First-principles data

r2SCAN run on TiN in Fm-3m, (100) cleavage through a layer of substitutional Mo on Ti sites, areal density of Mo 2.79 per nm² (1 every 4 planar primitive cells), neutral cell, cleaved between layers 2.12 Å apart with Ti and N outermost on each face, Mo on the surface after separation and relaxation finished: electron work function (of the face with Mo) = 2.9 eV
RPBE run on N/Pt(111) at 0.25 ML coverage (remark: the added element's arrangement is assumed) finished: electron work function = 5.7 eV
r2SCAN run on Si in Fd-3m, (111) cleavage through a layer of substitutional Ge on Si sites, Ge sheet density 7.8 nm⁻² (1 per primitive in-plane cell), no net charge, cleaved between atomic layers 2.36 Å apart, then relaxed with Ge on the surface finished: electron work function (of the face with Ge) = 4.5 eV
r2SCAN run on Rh2Si in Pnma, (100) surface, Co2Si-type structure, axes b < a < c, 16.4 Å slab, relaxed in the 1×1 cell, cut between atomic planes 0.72 Å apart, with Rh outermost on both sides finished: electron work function (the lower of its 2 distinct values) = 4.3 eV, electron work function (the higher of its 2 distinct values) = 4.7 eV